First-principles data

compound, symmetry, theory, atomic volume [A^3/atom]
Ho2Sc3Se6, C2/m, r²SCAN+rVV10, 22.9
Pd3AgBi, Cm, r²SCAN+rVV10, 17.1